First-principles data

crystal; method; remark; result
Ag adatom on a free-standing 1T-ZrS₂ monolayer containing a single top-layer S vacancy; HSE06+rVV10 on r²SCAN+rVV10 geometries; not checked against measurements; "barrier to pass through the sheet from where it lands (from above) 2.94 eV; barrier to pass through the sheet from where it lands (from below) 1.48 eV"
one magnesium atom on an unsupported, defect-free monolayer of 1H-TaS₂; r²SCAN+rVV10 on rev-vdW-DF2 geometries; "not checked against measurements; noisy, as this method makes the sheet falsely magnetic"; barrier to pass through the sheet from where it lands 4.47 eV
isolated Ti atom on defective free-standing ML 1H-TaS₂ (one V_S, upper S sublayer); rev-vdW-DF2; not checked against measurements; "barrier to pass through the sheet from where it lands (from above) 2.39 eV; barrier to pass through the sheet from where it lands (from below) 2.39 eV"
free-standing monolayer 1H-MoS₂ with one Re_Mo substitutional defect and one adsorbed Pt atom; RPBE on r²SCAN+rVV10 geometries; "not checked against measurements; the top is a crossing of two electronic states"; barrier to pass through the sheet from where it lands 4.16 eV